At the harmonic transition-state theory on rev-vdW-DF2 level, CCO* dissociation into CO* and C* on Ru(10-11) (remark: this method missed its lab check on barriers) shows a log10(kf/s⁻¹) at 200 °C of 8.1, a log10(kf/s⁻¹) at 300 °C of 8.9, a log10(kf/s⁻¹) at 400 °C of 9.5 and a log10 of the reverse rate coefficient in s⁻¹ per surface site at 300 °C, for unit coverages of the reacting species of 0.1. According to harmonic transition-state theory on rev-vdW-DF2, the reaction Al(N(CH3)2)Cl2* → Al(N(CH3)2)Cl* + Cl* on Al/Sc-terminated Al3Sc(111) (remark: this method missed its lab check on barriers) has a log10(kf/s⁻¹) at 200 °C of 10.4, a log10(kf/s⁻¹) at 300 °C of 10.9, a log10(kf/s⁻¹) at 400 °C of 11.3, a log10 of the reverse rate coefficient in s⁻¹ per surface site at 300 °C, for unit coverages of the reacting species of 9.3 and a log10 of the probability of reaction per surface impingement from the gas at 300 °C of 0.0. According to harmonic transition-state theory on RPBE//rev-vdW-DF2, the reaction Mo(N(CH3)2)4* → Mo(N(CH3)2)3* + N(CH3)2* on Si-terminated tetragonal MoSi2(112) (remark: the path may rise further; the barrier may be too low, as DFT didn't follow the whole path; only an estimate, as no saddle converged; the reactant is unbound in this method, so this means little) has a log10(kf/s⁻¹) at 200 °C of 5.0, a log10(kf/s⁻¹) at 300 °C of 6.2 and a log10(kf/s⁻¹) at 400 °C of 7.1. According to harmonic transition-state theory on RPBE//rev-vdW-DF2, the elementary step MoO2(NH2)Cl* → MoO2(NH2)* + Cl* on β-Mo2N(001) (Mo/N termination) (remark: the program warned about an electronic state) has a log10(kf/s⁻¹) at 200 °C of 8.6, a log10(kf/s⁻¹) at 300 °C of 9.4, a log10(kf/s⁻¹) at 400 °C of 9.9 and a log10 of the reverse rate coefficient in s⁻¹ per surface site at 300 °C, for unit coverages of the reacting species of 12.4. At the harmonic transition-state theory on rev-vdW-DF2 level, the reaction Mo(CO)2* → Mo(CO)* + CO* on Mo(321) (remark: this method missed its lab check on barriers; the saddle has no imaginary mode on a rigid slab) shows a log10(kf/s⁻¹) at 200 °C of 5.7, a log10(kf/s⁻¹) at 300 °C of 6.9, a log10(kf/s⁻¹) at 400 °C of 7.8 and a log10 of the reverse rate coefficient in s⁻¹ per surface site at 300 °C, for unit coverages of the reacting species of 8.8. At the harmonic transition-state theory on optB88-vdW//rev-vdW-DF2 level, the elementary step CH4* → CH3* + H* on I-covered Ir(111) with 5.8 preadsorbed I atoms per nm² (cell cross-section 1.03 nm^2) (remark: the same calculation in rev-vdW-DF2 missed its lab check on clean surfaces' barriers) shows a log10(kf/s⁻¹) at 200 °C of 1.1, a log10(kf/s⁻¹) at 300 °C of 2.8, a log10(kf/s⁻¹) at 400 °C of 3.9, a log10 of the reverse rate coefficient in s⁻¹ per surface site at 300 °C, for unit coverages of the reacting species of 5.8 and a log10 of the probability of reaction per impinging gas molecule at 300 °C, provided the layer does not block it of -8.0. According to harmonic transition-state theory on rev-vdW-DF2, H loss from cyclo[CH2CH2CH2CH2CH2CH]* to the surface, giving cyclo[CH2CH2CH2CH2CHCH]* + H*, on Cu(111) (remark: this method missed its lab check on barriers) has a log10(kf/s⁻¹) at 200 °C of 6.0, a log10(kf/s⁻¹) at 300 °C of 7.3, a log10(kf/s⁻¹) at 400 °C of 8.3 and a log10 of the reverse rate coefficient in s⁻¹ per surface site at 300 °C, for unit coverages of the reacting species of 4.9. At the harmonic transition-state theory on r²SCAN+rVV10//rev-vdW-DF2 level, CH3CCC(CH3)O_ads → CH3CCCCH3_ads + O_ads on aluminum-terminated RuAl(100) (remark: the same calculation in rev-vdW-DF2 missed its lab check on barriers) shows a log10(kf/s⁻¹) at 200 °C of 2.7, a log10(kf/s⁻¹) at 300 °C of 4.3, a log10(kf/s⁻¹) at 400 °C of 5.5, a log10 of the reverse rate coefficient in s⁻¹ per surface site at 300 °C, for unit coverages of the reacting species of 2.7 and a log10 of the probability of reaction per surface impingement from the gas at 300 °C of 0.0. At the harmonic transition-state theory on rev-vdW-DF2 level, the step TiHCl3* + H* → TiCl3* + H2* on the Al-terminated γ-TiAl(110) surface (remark: this method missed its lab check on barriers; the saddle is only one stage's, and another may be higher; DFT didn't follow the whole path) shows a base-10 logarithm of the per-site forward rate constant in s⁻¹ at 200 °C and unit coverages of -1.9, a base-10 logarithm of the per-site forward rate constant in s⁻¹ at 300 °C and unit coverages of 0.8, a base-10 logarithm of the per-site forward rate constant in s⁻¹ at 400 °C and unit coverages of 2.7 and a log10 of the reverse rate coefficient in s⁻¹ per surface site at 300 °C, for unit coverages of the reacting species of 6.1. According to harmonic transition-state theory on RPBE//rev-vdW-DF2, the reaction NO* → N* + O* on Co/Si-terminated CoSi(100) has a log10(kf/s⁻¹) at 200 °C of -0.8, a log10(kf/s⁻¹) at 300 °C of 1.4, a log10(kf/s⁻¹) at 400 °C of 2.9 and a log10 of the reverse rate coefficient in s⁻¹ per surface site at 300 °C, for unit coverages of the reacting species of -5.5. At the harmonic transition-state theory on rev-vdW-DF2 level, SiHCl3_ad → SiHCl2_ad + Cl_ad on TiSi2(021) (C49 phase, Si termination, axes b > c > a) (remark: this method missed its lab check on barriers; a lower path, on which other bonds change too, may exist; the saddle is mainly another motion than the bond's breaking; further bonds break past the saddle) shows a log10(kf/s⁻¹) at 200 °C of 7.7, a log10(kf/s⁻¹) at 300 °C of 8.5, a log10(kf/s⁻¹) at 400 °C of 9.0, a log10 of the reverse rate coefficient in s⁻¹ per surface site at 300 °C, for unit coverages of the reacting species of -1.8 and a log10 of the probability of reaction per surface impingement from the gas at 300 °C of -4.8. According to harmonic transition-state theory on RPBE//rev-vdW-DF2, the reaction SiH3F* → SiH3* + F* on Si-terminated PtSi(011) (axes b < a < c) (remark: the reactant is unbound in this method, so this means little) has a log10(kf/s⁻¹) at 200 °C of 3.2, a log10(kf/s⁻¹) at 300 °C of 4.7 and a log10(kf/s⁻¹) at 400 °C of 5.7. At the harmonic transition-state theory on r²SCAN+rVV10//rev-vdW-DF2 level, the decomposition of surface-bound Rh(C2H5)(CO)2 to surface-bound Rh(C2H4)(CO)2 and hydrogen adatom on Rh(111) (remark: the same calculation in rev-vdW-DF2 missed its lab check on barriers; the slab's lower magnetic state isn't used; further bonds break past the saddle) shows a log10(kf/s⁻¹) at 200 °C of 9.5, a log10(kf/s⁻¹) at 300 °C of 10.3, a log10(kf/s⁻¹) at 400 °C of 10.8 and a log10 of the reverse rate coefficient in s⁻¹ per surface site at 300 °C, for unit coverages of the reacting species of 5.6. According to harmonic transition-state theory on optB88-vdW//rev-vdW-DF2, CHNH* dissociation into CH* and NH* on Pt(111) (remark: the same calculation in rev-vdW-DF2 missed its lab check on barriers) has a log10(kf/s⁻¹) at 200 °C of -6.2, a log10(kf/s⁻¹) at 300 °C of -2.9, a log10(kf/s⁻¹) at 400 °C of -0.6 and a log10 of the reverse rate coefficient in s⁻¹ per surface site at 300 °C, for unit coverages of the reacting species of -4.9. At the harmonic transition-state theory on rev-vdW-DF2 level, the reaction ScCp2Cl* + H* → ScCpCl* + CpH* on Sc/Si-terminated ScSi(010) (axes c < a < b) (remark: this method missed its lab check on barriers; the saddle is only one stage's, and another may be higher; DFT didn't follow the whole path) shows a base-10 logarithm of the per-site forward rate constant in s⁻¹ at 200 °C and unit coverages of -0.7, a base-10 logarithm of the per-site forward rate constant in s⁻¹ at 300 °C and unit coverages of 1.8 and a base-10 logarithm of the per-site forward rate constant in s⁻¹ at 400 °C and unit coverages of 3.5. At the harmonic transition-state theory on rev-vdW-DF2 level, Al(CH3CH(CH2)CH3)Cl* decomposition to AlCl* and CH3CH(CH2)CH3* on the Al termination of Al3Ti(110) (remark: this method missed its lab check on barriers) shows a log10(kf/s⁻¹) at 200 °C of 8.1, a log10(kf/s⁻¹) at 300 °C of 8.9, a log10(kf/s⁻¹) at 400 °C of 9.4 and a log10 of the reverse rate coefficient in s⁻¹ per surface site at 300 °C, for unit coverages of the reacting species of 12.6. According to harmonic transition-state theory on rev-vdW-DF2, the surface reaction Hf(NH2)Cl3_ads → HfCl3_ads + NH2_ads at the Hf/N-terminated (100) surface of HfN (remark: this method missed its lab check on barriers; the program warned about an electronic state) has a log10(kf/s⁻¹) at 200 °C of -3.3, a log10(kf/s⁻¹) at 300 °C of -0.4, a log10(kf/s⁻¹) at 400 °C of 1.6 and a log10 of the reverse rate coefficient in s⁻¹ per surface site at 300 °C, for unit coverages of the reacting species of 11.7. At the harmonic transition-state theory on RPBE//rev-vdW-DF2 level, the reaction SiH4* + Cl* → SiH3* + HCl* on Ni/Si-terminated NiSi(010) (axes b < a < c) shows a base-10 logarithm of the per-site forward rate constant in s⁻¹ at 200 °C and unit coverages of 0.9, a base-10 logarithm of the per-site forward rate constant in s⁻¹ at 300 °C and unit coverages of 3.1 and a base-10 logarithm of the per-site forward rate constant in s⁻¹ at 400 °C and unit coverages of 4.6. According to harmonic transition-state theory on r²SCAN+rVV10//rev-vdW-DF2, the reaction Nb(Cp)* + H* → Nb* + CpH* on Si-terminated NbSi2(10-12) (remark: the same calculation in rev-vdW-DF2 missed its lab check on barriers; the saddle has no imaginary mode on a rigid slab; the saddle is only one stage's, and another may be higher; the barrier may be too low, as DFT didn't follow the whole path; DFT didn't follow the whole path) has a base-10 logarithm of the per-site forward rate constant in s⁻¹ at 200 °C and unit coverages of -31.8, a base-10 logarithm of the per-site forward rate constant in s⁻¹ at 300 °C and unit coverages of -24.1 and a base-10 logarithm of the per-site forward rate constant in s⁻¹ at 400 °C and unit coverages of -18.8. According to harmonic transition-state theory on optB88-vdW//rev-vdW-DF2, scission of CHNH* into CNH* and H* on the (100) face of the δ phase of Ni2Si terminated by Ni (axes b < a < c) (remark: the same calculation in rev-vdW-DF2 missed its lab check on barriers) has a log10(kf/s⁻¹) at 200 °C of 4.0, a log10(kf/s⁻¹) at 300 °C of 5.8, a log10(kf/s⁻¹) at 400 °C of 7.1 and a log10 of the reverse rate coefficient in s⁻¹ per surface site at 300 °C, for unit coverages of the reacting species of 7.4. According to harmonic transition-state theory on RPBE//rev-vdW-DF2, Ta(NH)Br* → Ta(HBr)N* on the N-terminated ε-TaN(10-11) surface has a log10(kf/s⁻¹) at 200 °C of -17.6, a log10(kf/s⁻¹) at 300 °C of -12.2, a log10(kf/s⁻¹) at 400 °C of -8.4 and a base-10 logarithm of the reverse reaction rate constant in s⁻¹ at 300 °C of 8.2. According to harmonic transition-state theory on rev-vdW-DF2, scission of chemisorbed CH3F into adsorbed CH3 and adsorbed F on CsCl-type RuSi(110) with Ru/Si termination (remark: this method missed its lab check on barriers) has a log10(kf/s⁻¹) at 200 °C of 2.5, a log10(kf/s⁻¹) at 300 °C of 4.3, a log10(kf/s⁻¹) at 400 °C of 5.6, a log10 of the reverse rate coefficient in s⁻¹ per surface site at 300 °C, for unit coverages of the reacting species of -4.8 and a log10 of the probability of reaction per surface impingement from the gas at 300 °C of -8.4. According to harmonic transition-state theory on optB88-vdW//rev-vdW-DF2, *CH3N(C)CH2CCH2 + *O → *CH3N(C)CH2CCH + *OH on Ni(111) (remark: the same calculation in rev-vdW-DF2 missed its lab check on barriers) has a base-10 logarithm of the per-site forward rate constant in s⁻¹ at 200 °C and unit coverages of 4.4, a base-10 logarithm of the per-site forward rate constant in s⁻¹ at 300 °C and unit coverages of 5.9, a base-10 logarithm of the per-site forward rate constant in s⁻¹ at 400 °C and unit coverages of 7.0 and a log10 of the reverse rate coefficient in s⁻¹ per surface site at 300 °C, for unit coverages of the reacting species of 1.4. At the harmonic transition-state theory on RPBE//rev-vdW-DF2 level, the reaction W(Cp)* + O* → W(cyclo[CCHCHCHCH])* + OH* on W(110) shows a base-10 logarithm of the per-site forward rate constant in s⁻¹ at 200 °C and unit coverages of -4.8, a base-10 logarithm of the per-site forward rate constant in s⁻¹ at 300 °C and unit coverages of -1.9, a base-10 logarithm of the per-site forward rate constant in s⁻¹ at 400 °C and unit coverages of 0.2 and a log10 of the reverse rate coefficient in s⁻¹ per surface site at 300 °C, for unit coverages of the reacting species of 12.2.